Calculated properties

1. RuRh4Pd2Hg3Ga6 (Pmmm): DFT-r2SCAN net spin moment 0.00 μB per atom
2. Tl2SrTe2 (P-3m1): optB86b-vdW net spin moment 0.00 μB per atom
3. In7AlS8 (Pm): r2SCAN+rVV10 net spin moment 0.00 μB per atom
4. La2O3 (P-4m2): DFT-r2SCAN net spin moment 0.00 μB per atom
5. Hf3TaPd5 (P4/nmm): DFT-r2SCAN net spin moment 0.00 μB per atom
6. Ca3VO4 (R-3m): r2SCAN+U net spin moment 0.00 μB per atom
7. Y4Ta11ReO36 (P1): r2SCANh (remark: the magnetic order is undecided) net spin moment 0.04 μB per atom
8. Ca7Nb2O12 (R32): MS2 net spin moment 0.00 μB per atom
9. Al3H4F5 (C2/c): DFT-r2SCAN net spin moment 0.00 μB per atom
10. LaTaO4 (P2/c): DFT-r2SCAN net spin moment 0.00 μB per atom
11. Be2GaAlSbAsTe2 (R3m): r2SCAN+rVV10 net spin moment 0.00 μB per atom
12. Sr3BiCuTi3O12 (Cc): DFT-r2SCAN net spin moment 0.00 μB per atom